Q: What does PBEsol give for a neutral vacancy on the B sublattice (VB) (site 3 of 3) in GaB5As6 (space group Pmm2) (24-atom supercell, elemental reference states)?
A: The ΔEf is 1.96 eV.

Q: What does HSE06 give for potassium sulfhydrate (space group P21/m)?
A: The calculated minimum vertical band gap is 4.564 eV.

Q: What does PBE+D3(BJ) give for a (110) slab of H4NBr (space group P-43m) (film thickness 11.2 Å) (remark: doubtful: it includes the strain energy of another functional's geometry)?
A: The surface energy γ is 0.26 J/m^2.

Q: What does PBE give for neutral interstitial C (C_i) in In3Te4 (indium telluride) (space group Fd-3m) (simulation box of 28 atoms) (remark: doubtful: the cells may differ in a second way, such as a distortion that only some of them made, so their differences needn't come from the stated change)?
A: The electronic DOS in a window of about ±0.4 eV centered on the Fermi energy is 0.242 states/eV per atom.

Task: estimate the AM05 result for Si on the N site (SiN) in GaAlNP (space group Pmm2) (doped with 25% silicon) (remark: doubtful: the average over energy may be far from the value at the Fermi level itself, and can even change the other way).
Answer: electronic DOS in a window of about ±0.4 eV centered on the Fermi energy 0.172 states/eV per atom

Task: estimate the PBE result for a neutral vacancy on the Al sublattice (VAl) (6-fold site) in theta-aluminum(III) oxide (simulation box of 30 atoms).
Answer: net spin magnetization integrated over the cell 2.999 μ_B and maximum atom-resolved spin moment 0.434 μ_B

Q: What does PBE give for an ultrathin sheet of ordered W0.25Mo0.75S2 (space group Cm) (number of layers: 2)?
A: The hole effective mass mh* harmonically averaged over directions is 1.014 m0.

Task: estimate the PET-OMAD-S+D3(BJ) (machine-learned potential) result for a (10-10) slab of cadmium monosulfide (space group P63/mmc) (film thickness 6.6 Å).
Answer: surface energy γ 0.80 J/m^2